{"formula": "MoNi3Si5", "sg": "No. 156", "xc": "HSE06 hybrid DFT", "computed band gap [eV]": 0.0}